First-principles data

multilayer WS₂ (layers: 5, stacking: AbA BcB AbA CaC AbA) (stacking sequence read from the bottom up, capital letters denote anions) was studied in rev-vdW-DF2 with spin-orbit coupling (remark: not checked against measurements), where its valence band maximum at the Γ point with respect to the top-surface vacuum level equals -5.340 eV, its VBM weight on layer 1 from the bottom equals 10 %, its VBM weight on layer 2 from the bottom equals 40 %, its VBM weight on layer 3 from the bottom equals 35 %, its VBM weight on layer 4 from the bottom equals 13 % and its VBM weight on layer 5 from the bottom equals 2 %.
a 4-layer stack of InSe in AbbA BaaB AccA CaaC stacking (stacking sequence read from the bottom up, capital letters denote anions) was studied in HSE06 on r2SCAN+rVV10 geometries (remark: not checked against measurements), where its energy of the top of the valence band measured from the vacuum level on the upper side, at 0.11 of the distance from Γ to K equals -5.942 eV, its VBM weight on layer 1 from the bottom equals 14 %, its VBM weight on layer 2 from the bottom equals 36 %, its VBM weight on layer 3 from the bottom equals 35 %, its VBM weight on layer 4 from the bottom equals 14 % and its Γ-valley conduction band edge Ec relative to the vacuum level on the upper side equals -4.422 eV.